crystal, case, method, remark, reduction of the lattice thermal conductivity at 300 K [%], added thermal resistivity at 300 K [m K/kW]
3C-SiC, "Cl substitutional on C, charge state +2, 1 unpaired electron, free-carrier scattering neglected, defect concentration 1 × 10²⁰ cm⁻³", HSE06 (partly with r2SCAN force constants) + T-matrix and Boltzmann transport, "the same calculation in r2SCAN missed its lab check on dopants that give free carriers; the defect's scattering is probably a little low; leaves out scattering by the defect's spin or reorientation; may not be converged in the phonon mesh; from a small supercell, whose images affect the defect strongly", 53, 2.1